DFT results

With hybrid DFT (HSE06), we obtain for Au on Si's site next to Sb on Si's site in diamond cubic Si [Fd-3m] (charge 0, spin 1, about C3v symmetry, nucleus: Si with 3 Si at 2.31 to 2.35 Å and 1 Au at 2.39 Å, 2.39 Å from the atom with the most spin, mean of 3 alike) (remark: the ground state is unsure; the isotropic part lacks core polarization) a ²⁹Si HFC A_xx (principal value of smallest magnitude) of -33.6 MHz, a ²⁹Si A-tensor principal component of second-largest magnitude of -33.9 MHz and a largest-magnitude principal value of the ²⁹Si hyperfine tensor of -79.7 MHz. Calculations on the gas-phase protolysis MoHCp2F + HF → MoCp2F2 + H2 with r2SCAN-D4//ωB97X-D3(BJ) (remark: the same calculation in ωB97M-V missed its lab check on activation energies) yield an enthalpy of the singlet transition state relative to the separated reactants at 298 K of 157.3 kJ/mol. Calculations on Fe solute in Mo2C [Pbcn] (rich limits from the elemental reference phases or the onset of spontaneous vacancy formation, neglecting secondary compound phases) with PBEsol on r2SCAN geometries (remark: the same calculation in r2SCAN missed its lab check) yield an equilibrium activation energy for diffusion by the Mo vacancy mechanism, relative to its most stable site (Mo-rich limit) of 5.26 eV and an activation energy for Mo-vacancy-mediated diffusion at equilibrium under C-rich conditions, referenced to the most stable site of 4.95 eV. With RPBE//r2SCAN+rVV10, we obtain for the reaction Ni(py)* + pyridine(g) → Ni(py)2* (py = pyridine) at a top Ni atom (originally bonded to 5 F) on (110) facet of NiF2 (1.20 nm² surface cell) (remark: not checked against measurements; a state may be metastable) a ligand uptake energy (negative = exothermic) of 0.34 eV. With DFT (r2SCAN), we obtain for a Zn atom (bonded to 4 O; 3.76 Å from the defect) at an O vacancy (charge +2; the missing O was bonded to 1 Ga and 2 Zn; nearest metals Zn at 1.9 Å, Ga at 2.4 Å, Zn at 2.4 Å, Ga at 2.7 Å and Zn at 2.8 Å) in amorphous Ga-Zn-O with Ga:Zn = 1:1 (remark: not checked against measurements; a learned potential made the glass; without the cell's charged background, about 0.2 eV higher per unit of positive charge; with the core hole its sign may differ) an initial-state chemical shift of the Zn 1s binding energy from its mean in the defect-free film of 0.41 eV and a change in the atom's initial-state Zn 1s binding energy on introducing the defect of 0.37 eV. With rev-vdW-DF2, we obtain for NH3/NiAl(100) adlayer system with Al termination (surface cell area 1.0 nm²) (remark: not checked against measurements) an E_ads per adsorbate at 1.0 nm⁻² (average, negative = bound) of -1.30 eV, an E_ads per adsorbate at 2.0 nm⁻² (average, negative = bound) of -1.28 eV, an E_ads per adsorbate at 3.0 nm⁻² (average, negative = bound) of -1.24 eV, an E_ads per adsorbate at 4.0 nm⁻² (average, negative = bound) of -1.18 eV, an E_ads per adsorbate at 5.0 nm⁻² (average, negative = bound) of -1.06 eV and an E_ads per adsorbate at 6.0 nm⁻² (average, negative = bound) of -0.99 eV. With r2SCAN ΔSCF on r2SCAN+rVV10 geometries, we obtain for an Al atom (in AlCl2; bonded to 2 Cl, and to 3 O of the surface) of the adsorbed product of the step O-H* + AlCl3 → O-AlCl2* + HCl on hydroxylated monoclinic HfO2 (001) facet with 7.6 μ-OH groups per nm² (coverage 0.95 × 10¹⁴ cm⁻²) (remark: its lab check passed, but had no case like this; its calibration, in a metal, may not carry over; the product may have lower forms) an Al 2p3/2 BE (vs. E_vac of the adsorbate-free surface, one-point calibration to experiment) of 79.33 eV. Calculations on Sn on C's site in 4H-SiC [P63mc] (4H polytype, hexagonal (h) C site, charge +1, 1 unpaired electron) with PBEsol (partly with r2SCAN force constants) + T-matrix (remark: not checked against measurements; the defect's scattering is probably a little low; a charged defect's resonance can depend on the cell's size; leaves out scattering by the defect's spin or reorientation; rough, as its electronic state depends on the k-points; sensitive to a small gap between the defect's levels) yield a lowest resonant phonon-scattering frequency, sharp or broad, from the scattering phase shifts of 3.3 THz. Calculations on an O atom (bonded to 3 Ga; 3.24 Å from the defect) at interstitial H (charge -1; as a hydroxyl; nearest metals Ga at 2.4 Å, Ga at 2.5 Å, Ga at 2.5 Å, Ga at 2.7 Å and Ga at 2.9 Å) in amorphous Ga-Zn-O with Ga:Zn = 5:1 with LAK on r2SCAN geometries (remark: such values missed their lab check; a learned potential made the glass; metals trap two of the electrons; includes a lasting rearrangement of the glass) yield an oxygen-17 quadrupolar coupling C_Q of 3.74 MHz. Calculations on a scandium–niobium defect pair (Sc_Zr–Nb_Zr) in baddeleyite (ZrO2) (charge +1, spin 1/2, about C1 symmetry, nucleus: Zr with 7 O at 2.04 to 2.27 Å, 2.18 Å from the atom with the most spin) with DD-PBE0 on HSE06 geometries (remark: a lower, rearranged state exists) yield a net spin within the atom's Voronoi cell of -0.013 electrons. With optB88-vdW//rev-vdW-DF2, we obtain for the overall reaction WCl6(g) + 3 SiH4(g) → W(s) + 3 SiCl2(g) + 6 H2(g) (remark: this method missed its lab check, putting depositions too far uphill) a reaction energy without zero-point or thermal corrections of 0.93 eV, a Gibbs reaction energy at 200 °C, all gases at 1 bar each of -2.68 eV, a Gibbs reaction energy at 300 °C, all gases at 1 bar each of -3.36 eV and a Gibbs reaction energy at 400 °C, all gases at 1 bar each of -4.05 eV. Calculations on Cd-doped Si (Fd-3m, 3.9×10²⁰ cm⁻³, 0.781 at.% substitutional Cd) (periodic neutral impurities, r2SCAN lattice of the undoped host, spin-orbit coupling neglected) with LAK on r2SCAN geometries (remark: not checked against measurements; its carriers are neither clearly free nor bound; the valence band edge is ill-defined) yield a dopant-induced shift ΔE of the lowest-lying sublevel of the majority-spin valence-band edge of -0.260 eV, a majority-spin spectral weight of the lowest VBM sublevel of 39 %, an energy shift on doping of the second-lowest component of the split valence band maximum in the majority-spin channel of 0.242 eV and a spectral weight of the second-lowest majority-spin level derived from the valence-band edge of 59 %. Calculations on molybdenum on the aluminum site (Mo_Al) in InAlP2 [P-4m2] with r2SCAN with HSE06 band edges (remark: a further charge may be stable) yield a most positive thermodynamically stable charge state of 1 e and a lowest thermodynamically stable charge state of -1 e. Calculations on SiGe oxide etching by HF2⁻(aq) (cluster Ge(OH)3-OSiH3, Ge-O bond broken) (4 additional explicit water molecules, 1 M etchant, associative mechanism) with B3LYP-D4/C-PCM (remark: this method missed its lab check) yield a Gibbs free energy at 25 °C of the upper point relative to the lower point (points taken from the ωB97M-V barrier) of 37.2 kJ/mol. Calculations on Mn migration by the vacancy mechanism in Ti2CN [I41/amd] (an ordered alloy, on Ti's site, paired with a vacancy of Ti) with RPBE on r2SCAN geometries (remark: the same calculation in r2SCAN missed its lab check) yield a diffusion activation energy at constant vacancy concentration of 3.40 eV. Calculations on NH2NH adsorbate on Ru(10-15) predosed with 1.2 dmpd per square nanometre (1.69 nm² cell, dmpd: 2,4-dimethylpentadienyl) with rev-vdW-DF2 (remark: this method missed its lab check on clean surfaces) yield a reaction energy of formation from gaseous NH3 and gaseous H2 of 0.23 eV.